Computed values

Task: estimate the GGA-PBEsol result for the InGa₄P₂As₃ (100) surface (#119) (6.0 Å thick).
Answer: electron affinity (EA) 4.90 eV